With r2SCAN+rVV10, we obtain for Cs6NbP4 (P63mc) a nearest neighbours (Nb–P) of 2.38 Å and a nearest neighbours (Cs–P) of 3.51 Å.
Calculations on Na4CdPt3O8 (C2/m) with r²SCAN yield a nearest neighbours (Pt–O) of 2.03 Å, a nearest neighbours (Na–O) of 2.20 Å and a nearest neighbours (Cd–O) of 2.23 Å.
With r2SCAN+rVV10, we obtain for CaSn3I8 (R-3m) a nearest neighbours (Ca–I) of 3.13 Å and a nearest neighbours (Sn–I) of 3.18 Å.
Calculations on GeAs2O7 (P-1) with r²SCAN yield a nearest neighbours (As–O) of 1.67 Å and a nearest neighbours (Ge–O) of 1.86 Å.
Calculations on Mn2RhI6 (C2/m) with r2SCAN+U+rVV10 yield a nearest neighbours (Rh–I) of 2.66 Å and a nearest neighbours (Mn–I) of 2.82 Å.
Calculations on Sc2Zr4In3C3 (C2/c) with r²SCAN yield a nearest neighbours (Zr–C) of 2.28 Å, a nearest neighbours (Sc–C) of 2.32 Å and a nearest neighbours (Zr–In) of 3.18 Å.
Calculations on Li4TlInBi2 (P4/mmm) with r²SCAN yield a nearest neighbours (Li–Bi) of 3.07 Å, a nearest neighbours (Li–In) of 3.07 Å and a nearest neighbours (Li–Tl) of 3.09 Å.
Calculations on CaEuV2O6 (Pmn21) with r2SCAN+U yield a nearest neighbours (V–O) of 1.88 Å, a nearest neighbours (Ca–O) of 2.34 Å and a nearest neighbours (Eu–O) of 2.36 Å.
Calculations on UBi2 (P4/nmm) with r2SCAN+rVV10 yield a nearest neighbours (Bi–Bi) of 3.16 Å and a nearest neighbours (U–Bi) of 3.23 Å.
With r²SCAN, we obtain for LaNiSiH (P4/nmm) a nearest neighbours (Ni–Si) of 2.29 Å and a nearest neighbours (La–H) of 2.46 Å.
With r²SCAN, we obtain for Fe2AsS3 (Pm) a nearest neighbours (Fe–S) of 2.22 Å and a nearest neighbours (As–S) of 2.27 Å.
Calculations on LaPr2SmO4Se3 (Amm2) with r²SCAN yield a nearest neighbours (Sm–O) of 2.31 Å, a nearest neighbours (La–O) of 2.32 Å, a nearest neighbours (Pr–O) of 2.38 Å and a nearest neighbours (Se–Se) of 2.48 Å.
With r2SCAN+rVV10, we obtain for K2PbPaS4 (P2/m) a nearest neighbours (Pa–S) of 2.71 Å, a nearest neighbours (Pb–S) of 2.96 Å and a nearest neighbours (K–S) of 3.11 Å.
With r²SCAN, we obtain for monoclinic Na4P4O12·4H2O (P21/c) a nearest neighbours (H–O) of 0.97 Å, a nearest neighbours (P–O) of 1.48 Å and a nearest neighbours (Na–O) of 2.29 Å.
Calculations on SrNi2Rh (R-3m) with r²SCAN yield a nearest neighbours (Ni–Rh) of 2.42 Å and a nearest neighbours (Sr–Ni) of 2.85 Å.
Calculations on Mg3RhIn3 (C2/m) with r²SCAN yield a nearest neighbours (Mg–Rh) of 2.67 Å, a nearest neighbours (Rh–In) of 2.71 Å and a nearest neighbours (Mg–In) of 2.84 Å.
Calculations on K2BaGeSe4 (I-42m) with r2SCAN+rVV10 yield a nearest neighbours (Ge–Se) of 2.39 Å, a nearest neighbours (Ba–Se) of 3.19 Å and a nearest neighbours (K–Se) of 3.19 Å.
Calculations on AgAu2Sn3 (Pnma) with r²SCAN yield a nearest neighbours (Au–Sn) of 2.77 Å and a nearest neighbours (Ag–Sn) of 2.87 Å.
With r²SCAN, we obtain for ordered Ba0.5Sr0.5CuSF (P4mm) a nearest neighbours (Cu–S) of 2.41 Å, a nearest neighbours (Sr–F) of 2.46 Å and a nearest neighbours (Ba–F) of 2.61 Å.
Calculations on Ti(IO3)2F2 (P21) with r2SCAN+rVV10 yield a nearest neighbours (I–O) of 1.81 Å and a nearest neighbours (Ti–F) of 1.85 Å.
With r2SCAN+rVV10, we obtain for Sr4Ca2Bi5 (Ibam) a nearest neighbours (Sr–Bi) of 3.21 Å and a nearest neighbours (Ca–Bi) of 3.23 Å.
With r²SCAN, we obtain for Ba2ReO5(OH) (Cm) a nearest neighbours (O–H) of 0.97 Å, a nearest neighbours (Re–O) of 1.77 Å and a nearest neighbours (Ba–O) of 2.67 Å.
With r2SCAN+U, we obtain for inverse spinel nickel manganite (Imma) a nearest neighbours (Mn–O) of 1.90 Å and a nearest neighbours (Ni–O) of 2.03 Å.
Calculations on SmMn6Ge6 (P6/mmm) with r²SCAN yield a nearest neighbours (Ge–Ge) of 2.51 Å, a nearest neighbours (Mn–Ge) of 2.52 Å and a nearest neighbours (Sm–Ge) of 2.83 Å.